Computed values

Compound & Space group & Case & Method & Remark & Substitution energy [eV] \\
\hline
GaMgNiSr & R3m, no. 160 & strontium-site zirconium, 1 in 8 & GAM & doubtful: it includes the strain energy of another functional's geometry & 0.6 \\